First-principles data

| Crystal | Symmetry | Case | Theory | Ionization potential [eV] |
|---|---|---|---|---|
| CaAgAs | P63/mmc | (11-20) surface, 8.8 Å film | r²SCAN | 4.04 |